Calculated properties

| crystal | space group | case | functional | volume per atom [Å^3/atom] |
|---|---|---|---|---|
| MgGa2GeO6 | R3, rhombohedral | - | PBEsol | 9.7 |
| ScSiSe3 | R-3, rhombohedral | - | SevenNet-0+D3(BJ) (machine-learned potential) | 24.0 |
| Sc4Pt3Zn | P4/mmm, tetragonal | (001) plane strained biaxially by -1.6% | PBEsol | 17.2 |
| C3H3BrN2S3 | P21/m, monoclinic | (001) plane strained biaxially by -1.5% | rVV10 | 15.6 |
| Mn4CoAl5 | P4/mmm | +0.5% biaxial strain in the (001) plane | PET-OMat-S (machine-learned potential) | 13.0 |
| rocksalt LuBi | Fm-3m, cubic | - | PET-OMAD-S (machine-learned potential) | 29.8 |
| Mo4Se2TeS5 | Cm, monoclinic | - | r²SCAN+rVV10 | 20.5 |
| AlBN2 | Pmm2 | at 2 GPa | r²SCAN+rVV10 | 10.2 |